DFT results

compound; symmetry; functional; surface energy per unit area [J/m2]
rhombohedral ordered Mg₀.₅Cd₀.₅Te(10-14) slab; R3m; r²SCAN; 0.4
tetragonal Sc₂Zn₂In(100) slab; P4/mbm; r²SCAN; 1.4